Q: What does HSE06 give for Sr₃MgO₄ (Pm3̄m, no. 221)?
A: The calculated direct band gap is 3.470 eV.

Q: What does HSE06 give for In3Se (I4/mmm)?
A: The enthalpy of formation is -0.11 eV atom⁻¹.

Task: estimate the GFN1-xTB (tight binding) result for MoW₃SSe₇ (P3m1, no. 156) (remark: doubtful: it relaxed to a cell whose proportions differ from the given one's by over 8%).
Answer: mean atomic volume 18.7 Å^3/atom

Q: What does WC give for CoPt₃ (Pm3̄m, no. 221) (uniaxial [001] strain of -0.5%)?
A: The orbital magnetic moment of the most magnetic element is 0.059 μB.

Experimentally, AgGaTe2 (I-42d) has a band gap of 1.32 eV (chalcopyrite, 300 K).
Q: What does WC give for chalcopyrite AgGaTe₂?
A: The calculated direct band gap is 0.233 eV.

Task: estimate the r2SCAN result for Sc₂S (P6₃mc, no. 186).
Answer: lattice parameter along the a axis 3.542 angstrom, unit cell dimension c 11.48 angstrom, theoretical density 3.248 g/cm3 and mean nearest-neighbour distance 2.559 angstrom

Task: estimate the r2SCAN result for CoNi₃Sn₂ (P3̄m1, no. 164) (biaxial ε∥ = -2.4%, (0001) plane).
Answer: lattice parameter along the a axis 4.120 angstrom, unit cell dimension c 5.311 angstrom, theoretical density 10.05 g/cm3, mean nearest-neighbour distance 2.483 angstrom, minimum first-shell distance around Sn 2.398 angstrom and longest Sn–X distance (X = first-shell neighbor) 2.793 angstrom

When CoFe (phase not stated) is measured, the band gap is 0 eV (metallic, no gap).
Q: What does HSE06 give for CoFe (Pnma, no. 62)?
A: The calculated band-gap energy is 0.00 eV.

Task: estimate the RPA@r²SCAN result for Nb₂RuMo (P4/mmm, no. 123).
Answer: enthalpy of formation -0.26 eV atom⁻¹

Task: estimate the vdW-DF3-opt2 result for Zr₂CoNiSb₂ (P4̄m2, no. 115).
Answer: mean atomic volume 18.7 Å^3/atom

Q: What does r2SCAN give for Sr₂UCdO₆ (Fm3̄m, no. 225) (remark: doubtful)?
A: The hole conductivity effective mass (directional harmonic mean) is 1.123 m_0.

Q: What does Hartree-Fock give for RbCrS₂O₈ (P3̄, no. 147)?
A: The largest local spin magnetic moment μ_spin is 2.924 μB.

In experiments on ZnS (phase not stated), the refractive index is 2.37 (mean index). In experiments on ZnS (wurtzite, P63mc), the size of the birefringence is 0.004 (single crystal, at 1400 nm). In experiments on ZnS (zincblende, F-43m), the electronic permittivity is 5.14.
Q: What does PBEsol give for 4H-ZnS?
A: The lowest optical phonon frequency at Γ (imaginary shown as negative) is 56.83 cm⁻¹, the one-third of the trace of the high-frequency dielectric tensor is 6.031, the isotropically averaged refractive index n(λ → ∞) is 2.456 and the linear birefringence (e-ray index minus o-ray index) is 0.012.

Task: estimate the HSE06 result for In₄Sn₄Bi₃Sb (P4̄3m, no. 215) (remark: doubtful: it includes the strain energy of another functional's geometry).
Answer: enthalpy of formation 0.15 eV atom⁻¹

Q: What does r²SCAN+rVV10 give for Sb3Ga3N5As (P3m1)?
A: The calculated band-gap energy is 0.00 eV.

Q: What does LDA (VWN) give for PdZrF₆ (R3̄, no. 148) (pressure: 1.5 GPa)?
A: The density of electronic states g(E) within roughly 0.2 eV on either side of the Fermi level is 1.064 states/eV per atom.

Q: What does PBEsol give for Y₆IrO₁₂ (R3̄, no. 148) (uniaxial [0001] strain of +4.5%)?
A: The calculated band-gap energy is 0.42 eV.

Q: What does DD-PBE0 give for C₈H₂₆Al₂N₄ (P1̄, no. 2)?
A: The calculated direct band gap is 7.048 eV.

Task: estimate the PBEsol result for Sr₂Bi₂O₂Se₃ (C2/m, no. 12) (biaxial ε∥ = -3%, (001) plane).
Answer: hole conductivity effective mass (directional harmonic mean) 0.361 m_0, strain energy Es 14.55 meV/atom and mean in-plane stress σ∥ (positive = tensile) -3.288 GPa

Q: What does GW (G0W0 from PBEsol) give for an atomically thin sheet of ScGeBiTe₄ (under an in-plane biaxial strain of +1%) (remark: doubtful: the step to a band edge, which was taken from another method's bands, may not hold here)?
A: The calculated band-gap energy is 1.33 eV.

Q: What does MS2 give for AcInOS₂ (P4/nmm, no. 129) (remark: doubtful: it includes the strain energy of another functional's geometry)?
A: The enthalpy of formation is -1.95 eV atom⁻¹.

Task: estimate the HSE06 result for Cs₂PtCl₄IBr (I4mm, no. 107).
Answer: calculated band-gap energy 2.12 eV

Q: What does LDA give for MnPd2Sn (Fm-3m)?
A: The calculated band-gap energy is 0.00 eV.

Task: estimate the rigid-ion Morse (force field) result for SnGe₂O₆ (P3̄1m, no. 162).
Answer: mean atomic volume 10.3 Å^3/atom